* ferroelectric orthorhombic hafnia, (Zr_Hf + Zr_Hf) complex, charge -1, spin 1/2, about C1 symmetry, nucleus: Hf with 7 O at 2.05 to 2.21 Å, 3.4 Å from the atom with the most spin: r2SCAN on HSE06 geometries (remark: hardly checked against measurements for such a metal; the electron may be partly the host's own; the isotropic part lacks core polarization) ¹⁷⁷Hf isotropic hyperfine parameter a_iso -7.65 MHz, ¹⁷⁷Hf anisotropic hyperfine parameter b (A∥ = a + 2b) 0.72 MHz
* ordered Hf0.5Zr0.5O2 (Pc), point defect Y_Zr, polar orthorhombic phase, Hf and Zr in alternate (001) planes, charge 0, spin 1/2, about C1 symmetry, nucleus: Hf with 7 O at 2.05 to 2.21 Å, 2.16 Å from the atom with the most spin: r2SCAN on HSE06 geometries (remark: a lower, rearranged state exists; the isotropic part lacks core polarization) ¹⁷⁷Hf isotropic hyperfine parameter a_iso -19.2 MHz, ¹⁷⁷Hf anisotropic hyperfine parameter b (A∥ = a + 2b) 0.58 MHz